Simulation summary

Task: estimate the RPA@PBEsol result for TaCrSiC3 [P3m1] (remark: doubtful: it includes the strain energy of another functional's geometry).
Answer: E_f 0.18 eV per atom